| formula | symmetry | case | functional | remark | result |
|---|---|---|---|---|---|
| decomposition of chemisorbed or physisorbed CH3CCH to surface-bound CH3CC and H on Al/Ru-terminated RuAl(110) | - | - | RPBE//rev-vdW-DF2 | not checked against measurements | Δ_rE for separately adsorbed species 0.30 eV |
| Cu in place of Mo at the coincidence heterointerface of tetragonal MoSi2(110) and Si-terminated zinc-blende (3C) SiC(111) | - | one solute per 0.71 nm² of interface, lattice-matched at 4:9 surface cells with a 0.1° twist, mismatch strain of -2% and -2.3% taken up by SiC | DFT (PBEsol) | not checked against measurements; an idealized interface, with no sites tried inside the SiC | impurity segregation energy at the most favourable site with respect to a substitutional lattice site in bulk MoSi2 (negative = exothermic) -1.84 eV |
| polar orthorhombic (Pca21) ZrO2 | - | clamped to the polar phase's (101) plane at -2% biaxial strain, in its own lowest orientation | DFT-LDA | not checked against measurements | pseudocubic short-axis length 4.916 Å; pseudocubic lattice parameter b_pc, with a_pc ≤ b_pc ≤ c_pc 5.022 Å; longest edge of the pseudocubic cell 5.215 Å |
| a Si dangling bond (backed by two C and one O) near the interface of SiO2 on 3C-SiC(001) | - | 0.8 Å into the 3C-SiC from interface 2 | HSE06 hybrid DFT | one site in one model; one charge is only metastable; this method failed its lab check | transition level above valence band of 3C-SiC (0/-1) 2.94 eV |
| amorphous indium-zinc oxide (1:5 In:Zn) | - | O atom (neighbours Zn at 1.89 Å (which has 4 O), Zn at 1.95 Å (4 O), Zn at 1.97 Å (4 O), Zn at 2.07 Å (4 O); 3.86 Å from the defect) at an O vacancy (charge 0; the missing O was bonded to 2 In and 2 Zn; nearest metals In at 1.5 Å, Zn at 2.0 Å, In at 2.5 Å, Zn at 2.5 Å and Zn at 3.3 Å) | r2SCAN meta-GGA | such values missed their lab check; a learned potential made the glass; includes a lasting rearrangement of the glass | ¹⁷O quadrupolar coupling constant C_Q 1.37 MHz; electric field gradient asymmetry parameter 0.72 |
| the reaction Ru(C6H6)(chd)* → Ru(chd)* + C6H6* on Ru(10-15) precovered with 1.2 chd per nm² | - | 1.69 nm² cell, chd: 1,3-cyclohexadiene | harmonic transition-state theory on optB88-vdW//rev-vdW-DF2 | the same calculation in rev-vdW-DF2 missed its lab check on clean surfaces' barriers; DFT didn't follow the whole path; may be too fast, as any rise to the separated fragments isn't counted | log10 of the reactive sticking probability at 300 °C, assuming no blocking by the layer 0.0 |
| amorphous indium-gallium oxide (1:5 In:Ga) | - | O atom (bonded to 3 Ga; 3.09 Å from the defect) at an O vacancy (charge 0; the missing O was bonded to 4 Ga; nearest metals Ga at 1.9 Å, Ga at 1.9 Å, Ga at 2.4 Å, Ga at 2.8 Å and Ga at 3.1 Å) | r2SCAN meta-GGA | not checked against measurements; a learned potential made the glass; includes a lasting rearrangement of the glass; with the core hole its sign may differ | initial-state O 1s core-level binding energy shift relative to the O average in the defect-free film -0.27 eV; O 1s binding energy shift without final-state effects, relative to the same atom in the absence of the defect -0.42 eV |
| Be-Sn co-doped wurtzite GaN with 8.33% Be and 8.33% Sn on the cation sites | - | σ = 0, Ga40Be4Sn4N48 SQS (one configuration), lowest path found for P reversal of 48 f.u., no constraint on the path | DFT-LDA | not checked against measurements | polarization switching barrier 113.3 meV per formula unit |
| isolated platinum adatom on the (111) surface of copper subjected to 3% tensile biaxial strain | - | - | r2SCAN+rVV10 | not checked against measurements | lowest hopping diffusion barrier 0.068 eV |
| reaction of Cu(dmap)2 with CH3 in the gas phase to form Cu(CH3N(CH3)CHCH(CH3)O)(dmap) + CH4 | - | dmap: 1-dimethylamino-2-propoxide | r2SCAN-D4//ωB97X-D3(BJ) | the same calculation in ωB97M-V missed its lab check on activation energies | enthalpy of activation at 298 K (singlet pathway, from separated reactants) 101.1 kJ mol⁻¹ |
| bond-breaking step (CH3)3CNH2* → (CH3)3CNH* + hydrogen adatom on molybdenum (110) with a preadsorbed C6H6 density of 1.7 nm⁻² | - | in-plane cell area 1.75 nm² | RPBE//rev-vdW-DF2 | - | energy barrier for the surface reaction from the adsorbed initial state 1.04 eV |
| amorphous In2O3 | - | In atom (with a share of the trapped electrons; neighbours O at 2.16, 2.22, 2.27 and 2.33 Å; nearest metal In at 2.83 Å; 3.34 Å from the defect) at interstitial H (charge -1; as a hydroxyl; nearest metals In at 2.5 Å, In at 2.6 Å, In at 2.8 Å, In at 2.8 Å and In at 3.0 Å) | HSE06 ΔSCF on r2SCAN geometries | not checked against measurements; a learned potential made the glass; it may ionize in a larger cell; metals trap two of the electrons, and in HSE06 such forms are almost never as stable as charge +1; includes a lasting rearrangement of the glass; without the cell's charged background, about 0.2 eV higher per unit of positive charge | In 3d core-level binding energy shift relative to the In average in the defect-free film -0.37 eV |
| the aqueous cleavage of the Ge-Si bond of Ge(SiH3)2(OH)-SiH3 (a cluster model of SiGe) by water (helped by H3PO4) | - | 3 further explicit waters, etchant at 1 mol/L, direct path with no adduct | PBE0-D3(BJ)/SMD//B3LYP-D4 | this method missed its lab check; the change with temperature is unreliable; ωB97M-V's barriers for Ge and SiGe are far above those from measured etch rates | log10 of the reaction rate per bond in 1/s from the Eyring equation at 80 °C with 1 M etchant -12.8; log10 of the reaction rate per bond in 1/s from the Eyring equation at 160 °C with 1 M etchant -9.9 |
| diamond cubic Si | Fd-3m | interstitial Cr atom complexed with Zn at a substitutional site (Cr_{i}–Zn_{Si}), charge 0, spin 2, about Cs symmetry, nucleus: Zn with 4 Si at 2.28 to 2.53 Å and 1 Cr at 2.45 Å, part of the defect, 2.45 Å from the atom with the most spin | r2SCAN on HSE06 geometries | the isotropic part lacks core polarization | isotropic hyperfine coupling constant of ⁶⁷Zn -0.44 MHz; ⁶⁷Zn dipolar hyperfine coupling T (A∥ = a_iso + 2T) -1.39 MHz |
| Ge4Se3S | P-1 | Nb replacing Ge (Nb_{Ge}), chemically ordered alloy, 2i lattice site, coordination shell of 1 S and 2 Se with mean radius 2.53 Å | DD-RSH-CAM | a charge may not be stable | highest thermodynamically stable charge state 2 e |
| zinc-blende SiC | - | F replacing C (F_{C}), total spin moment of 1 μB in the +2 charge state and 0 μB in the +1 charge state | r2SCAN meta-GGA | such energies were too low in their lab check | E_em^vert (e⁻ capture, initial q = +2) 0.51 eV; vertical photoionization energy for hole emission from charge state +2 1.22 eV |
| amorphous indium-zinc oxide (1:1 In:Zn) | - | In atom (with a share of the trapped electrons; neighbours O at 2.19, 2.23, 2.25, 2.36 and 2.62 Å; nearest metal Zn at 2.95 Å; 1.92 Å from the defect) at an O vacancy (charge 0; the missing O was bonded to 1 In and 3 Zn; nearest metals In at 1.9 Å, Zn at 2.0 Å, Zn at 2.3 Å, Zn at 2.4 Å and In at 2.9 Å) | HSE06 ΔSCF on r2SCAN geometries | not checked against measurements; a learned potential made the glass; it may ionize in a larger cell | In 3d core-level binding energy shift relative to the In average in the defect-free film -0.58 eV |
| gas-phase formation of Ti(SiCl3)(CH3)Cl2 and HCl from Ti(CH3)Cl3 and SiHCl3 by silylation | - | - | ωB97X-D3(BJ) | - | bond length r(Ti–Cl) (reactant 1, reacting bond) 2.17 Å; Mayer's bond order for the reacting titanium-chlorine bond in the first-listed reactant 1.15; Hirshfeld stockholder charge of the first reactant's titanium atom 0.45 e; internuclear distance of the reacting H–Si bond in the second reactant 1.47 Å; MBO(H–Si) for the reacting bond in the second reactant 0.94 |
| Nb4N3 (niobium nitride) | I4/mmm | Si replacing Nb (Si_{Nb}), most stable of the symmetry-inequivalent sites, chemical-potential limits from the pure elements or the onset of spontaneous vacancies, other compounds neglected | optB86b-vdW on r2SCAN geometries | not checked against measurements | solution energy of Si under Nb-rich conditions, relative to bulk Si 2.97 eV; solution energy of Si under N-rich conditions, relative to bulk Si 0.95 eV |
| HfZrO4 (hafnium zirconium oxide) | Pc | Ta replacing Hf complexed with C replacing O (Ta_{Hf}–C_{O}), ordered phase of the alloy, minimum-energy defect configuration at each q | r2SCAN meta-GGA | not checked against measurements | lowest principal value of the force dipole tensor at defect charge q = -1, Fermi level at the top of the valence band (positive when it dilates the crystal) 0.7 eV; intermediate principal value of the elastic dipole tensor (positive = expansive) for charge state -1, Fermi level at the VBM 5.7 eV; P_max(q = -1, E_F = E_VBM), largest eigenvalue of the elastic dipole tensor (positive = expansion) 7.0 eV |
| β-Ga2O3 | - | Re replacing Ga (Re_{Ga}), charge +2, spin 1, on the Ga site with 6 O at a mean 2.00 Å, about C1 symmetry, nucleus: Ga with 4 O at 1.82 to 1.87 Å, 3.4 Å from the atom with the most spin | PBEsol on HSE06 geometries | the isotropic part lacks core polarization | Fermi contact term for ⁶⁹Ga 37.4 MHz; dipolar hyperfine coupling T(⁶⁹Ga) (A∥ = A_iso + 2T) 2.12 MHz |
| TaC (tantalum carbide) | Fm-3m | Be diffusion by exchange with a vacancy, C-site species + V_C pair, chemical-potential range cut off by elemental precipitation or spontaneous vacancies, stability against other compounds not imposed | PBEsol on r2SCAN geometries | the same calculation in r2SCAN missed its lab check; diffusion in real samples may be far faster | activation energy for diffusion including vacancy formation in the tantalum-rich limit 2.69 eV; activation energy for diffusion including vacancy formation in the carbon-rich limit 3.12 eV |
| gaseous Ti(SiH3)(NMe2)3⁻ | - | doublet, anion of: tris(dimethylamido)(silyl)titanium | ωB97X-D3(BJ) | - | θ_max(N–Ti–Si) 109 degrees |
| wurtzite GaN | P63mc | Mn on Ga's site next to P on N's site, charge 0, spin 2, about C3v symmetry, nucleus: P with 1 Mn at 2.24 Å and 3 Ga at 2.24 Å, part of the defect, 2.24 Å from the atom with the most spin | PBEsol on HSE06 geometries | - | ∫(ρ↑ − ρ↓) dV over the atom's Voronoi cell -0.079 electrons |
| uncoated ZrN(100) substrate | - | ordered monolayer of the phosphonic acid C4H11O3P (R-PO(OH)2 → RPO3H* + ½ H2, R = butyl), packing density 3.18 molecules/nm², 1 per supercell | rev-vdW-DF2 | this kind of calculation missed its lab check | coating thickness t (highest atom of the surface before coating to highest atom of the monolayer, H ignored) 5.8 Å |
| theta-Al2O3 | - | interstitial H atom complexed with a vacancy on the Al sublattice (H_{i}–V_{Al}), S = 1/2 center of charge -1 and roughly Cs symmetry, on the Al site coordinated by 4 O at 1.77 Å on average | DD-PBE0 on HSE06 geometries | - | total spin population on the Al atoms -0.01 electrons; total spin population on the H atoms 0.00 electrons; total spin population on the O atoms 1.01 electrons |
| Ni-Al compound NiAl | Pm-3m | carbon-oxygen complex with each atom occupying its own nickel vacancy in an off-centre position, CsCl prototype, supercell of 108 sites, d = 5.20 Å, d_site = 4.96 Å, no host neighbours in common, C next to 1 Ni and 4 Al, O next to 4 Al and 1 Ni | r2SCAN meta-GGA | - | V_rel(pair) − ΣV_rel(isolated defects) 0.0 Å^3; largest displacement among the host lattice atoms 0.29 Å; C Bader charge -2.42 e; minimum C-Ni distance 1.95 Å; C off-site displacement 1.12 Å; O Bader charge -1.71 e |
| formation of solid MoSi2 from MoF6(g), 2 SiCl4(g) and 7 H2(g) with release of 8 HCl(g) and 6 HF(g) | - | - | ωB97M(2) with measured sublimation enthalpies and rev-vdW-DF2's formation energy of the solid | the same calculation in ωB97M-V missed its lab check | enthalpy of reaction at 298 K 4.25 eV |
| first transition state in the aqueous cleavage of the Si-O bond of Si(OSiH3)(CH3)2-OSiH3 (a cluster model of a low-k organosilicate) by OH⁻ with N(CH3)4⁺ | - | 3 further explicit waters, etchant at 1 mol/L, its parts already together, associative path; at this point: Si-O forms | B3LYP-D4/C-PCM | - | distance between the central Si and the leaving O 1.669 Å; absolute value of the imaginary frequency 108 cm^-1; incipient Si–O bond length 2.452 Å; ∠(incoming group···central atom–leaving group) 82 degrees |
| wet-etch reaction in which aqueous OH⁻ breaks the Si-Si bond of silicon modeled as a SiH(SiH3)2-SiH3 cluster | - | 3 added explicit waters, c(etchant) = 1 mol/L, along the associative path | PBE0-D3(BJ)/SMD//B3LYP-D4 | this method missed its lab check | Gibbs free energy barrier at 25 °C (largest rise from the reactants or any preceding minimum) 61.0 kJ mol⁻¹; log10 of the reaction rate per bond in 1/s from the Eyring equation at 25 °C with 1 M etchant 2.1 |
| clean rutile SnO2(110) | - | C atom (in C9H17HfN2; bonded to 3 H and N; C-N 1.41 Å) of reacted HfCp(NMe2)3 (split into C9H17HfN2 (on O) and C2H6N (on Sn)), surface coverage 0.78 nm⁻² | r2SCAN ΔSCF on r2SCAN+rVV10 geometries | its lab check passed, but had no case like this; other products may be lower | BE(C 1s) relative to E_vac of the surface prior to adsorption (single-line experimental calibration) 291.95 eV |
| H2O2-driven scission of the Hf–O bond of Hf(OH)3–OTi(OH)3, a cluster model of doped or mixed HfO2, in aqueous solution without O–O scission | - | 3 additional explicit water molecules, 1 M etchant, pathway in which the metal first binds the incoming group | LC-ωPBE-D3(BJ)/SMD//B3LYP-D4 | this method missed its lab check; the change with temperature is unreliable; the metal has fewer neighbors than in many solids, so may react far more easily than its film; the metal may hold too few waters; ωB97M-V's barriers on metals are below measured ones; forms with a further bridge, which can be much lower, were left out | log10 of the reaction rate per bond in 1/s from the Eyring equation at 80 °C with 1 M etchant 4.0 |